First-principles data

PBE+D3 gives α-quartz silicon(IV) oxide in P3₂21 (uniaxial strain ε = -2.4% along [0001]) an energy relative to the unstrained cell of 2.483 meV/atom and a uniaxial stress, positive in tension of -2.499 GPa.

DFT (PBEsol) predicts that delafossite copper indium oxide (-0.8% biaxial strain parallel to (11-20)) has an energy relative to the unstrained cell of 1.687 meV/atom and a mean in-plane stress, positive in tension of -2.173 GPa.

PET-OMAD-S (machine-learned potential) gives Ruddlesden-Popper MoSr₂O₄ (-1.5% biaxial strain parallel to (001)) an energy relative to the unstrained cell of 6.318 meV/atom and a mean in-plane stress, positive in tension of -5.112 GPa.

GFN1-xTB (tight binding) predicts that monoclinic Mo₂W₂SeS₇ in Cm (+3% (100) biaxial strain, out-of-plane dimension fixed) has an energy relative to the unstrained cell of 19.73 meV/atom and a mean in-plane stress, positive in tension of 5.688 GPa.

DFT (PBEsol) gives cubic RuNbLaKO₆ in F-43m (uniaxial strain ε = -3% along [111]) an energy relative to the unstrained cell of 5.912 meV/atom and a uniaxial stress, positive in tension of -5.046 GPa.

GFN1-xTB (tight binding) gives Co4GeSi3 in P21 (+4.5% shear strain between [100] and [010]) an energy relative to the unstrained cell of 4.836 meV/atom and a shear stress of 2.926 GPa.

DFT (PBEsol) predicts that monoclinic tin(IV) oxide (SnO₂) in C2 (+2% biaxial strain parallel to (001)) has an energy relative to the unstrained cell of 1.642 meV/atom and a mean in-plane stress, positive in tension of 0.609 GPa.

DFT (PBE) gives monoclinic Zn₈S₇Se in Pm (uniaxial ε_[010] = +3%, ε⊥ = 0) an energy relative to the unstrained cell of 5.732 meV/atom and a uniaxial stress, positive in tension of 3.146 GPa.

SevenNet-l3i5 (machine-learned potential) predicts that monoclinic Bi₄Ni₃ in C2/m (+2% biaxial strain parallel to (001)) has an energy relative to the unstrained cell of 4.281 meV/atom and a mean in-plane stress, positive in tension of 1.590 GPa.

CHGNet 0.3.0 (machine-learned potential) gives Si5GeN8 in Cc (+1% biaxial strain in the (001) plane) an energy relative to the unstrained cell of 2.158 meV/atom and a mean in-plane stress, positive in tension of 3.111 GPa.

r²SCAN+D3(BJ)-ATM gives orthorhombic Ti₂ZrBa₃O₉ in Amm2 (+2% biaxial strain parallel to (001)) an energy relative to the unstrained cell of 11.38 meV/atom and a mean in-plane stress, positive in tension of 6.537 GPa.

RPBE predicts that cubic boron monoarsenide in F-43m (-2.4% (001) biaxial strain, out-of-plane dimension fixed) has an energy relative to the unstrained cell of 16.36 meV/atom and a mean in-plane stress, positive in tension of -7.809 GPa.

SevenNet-l3i5 (machine-learned potential) gives monoclinic MoW₂Si₆ in C2/m (uniaxial strain ε = -1.2% along [001]) an energy relative to the unstrained cell of 0.763 meV/atom and a uniaxial stress, positive in tension of -1.453 GPa.

EAM (force field) gives FePtPdNi in Pmmm (-4.5% biaxial strain in the (010) plane, other dimensions held) an energy relative to the unstrained cell of 75.58 meV/atom and a mean in-plane stress, positive in tension of -23.35 GPa.

PET-OMAD-S+D3(BJ) (machine-learned potential) gives PbZrO3 in Amm2 (+1.12% shear strain between [001] and [010]) an energy relative to the unstrained cell of 0.237 meV/atom and a shear stress of 0.453 GPa.

DFT (PBEsol) predicts that monoclinic In₄P₃As in Cm (+1% (010) biaxial strain, out-of-plane dimension fixed) has an energy relative to the unstrained cell of 2.368 meV/atom and a mean in-plane stress, positive in tension of 1.451 GPa.